{"formula": "Sc2AsPO8", "sg": "I-4m2", "case": "neutral Sc vacancy (site 1 of 2), 36-atom cell", "xc": "GGA-PBE", "total spin magnetic moment of the cell [μ_B]": 2.999, "largest local magnetic moment (spin contribution) [μ_B]": 0.350}
{"formula": "NaCl-type cadmium(II) sulfide", "xc": "GGA-PBE", "calculated largest spacing between adjacent energy levels near the Fermi level [eV]": 0.238, "calculated energy gap between occupied and unoccupied states [eV]": 0.238, "measured": "CdS (wurtzite, P63mc): band gap 2.42 eV (at Γ)"}
{"formula": "HfSSe", "sg": "C2/m", "xc": "PET-OMAD-S+D3(BJ) (machine-learned potential)", "volume [Å^3/atom]": 22}
{"formula": "TaWSe4", "sg": "C2/m", "case": "sheet, 1 layer", "xc": "PBE+D3(BJ)", "cleavage energy Ecl [J/m2]": 0.6}
{"formula": "rutile-type ruthenium oxide", "case": "neutral interstitial H (H_i), simulation box of 24 atoms", "xc": "GGA-PBEsol", "N(E) within ~0.4 eV of EF [states/eV per atom]": 0.599}
{"formula": "(1 1 0)-oriented ordered InBr0.5I0.5 surface", "sg": "Amm2", "case": "film thickness 9.8 Å", "xc": "GGA-PBE", "calculated band gap [eV]": 1.3}
{"formula": "CuGeInO6Sn", "sg": "R3", "xc": "PBE+U", "remark": "doubtful: it includes the strain energy of another functional's geometry", "CuInSn2O6–CuInGe2O6 mixing energy (R3 endmembers as reference) [meV per atom]": 29.46}
{"formula": "MgZnO2", "sg": "P3m1", "case": "Cl substituting for O (site 1 of 6), 5.56% Cl", "xc": "GGA-PBEsol", "calculated largest spacing between adjacent energy levels near the Fermi level [eV]": 1.269, "calculated energy gap between occupied and unoccupied states [eV]": 0.000, "measured": "Mg0.5Zn0.5O (alloy): band gap 4.5 eV (film)"}